[DFT-LDA] Ba4Ta2O9 (P6_3/m) (remark: doubtful: it includes the strain energy of another functional's geometry): formation energy = -3.27 eV per atom
[GGA-PBEsol] Y2AuIn8 (P4/mmm), neutral indium monovacancy (V_In) (site 1 of 3), 33 atoms per supercell, pure elements as reference (remark: doubtful): formation energy = 0.96 eV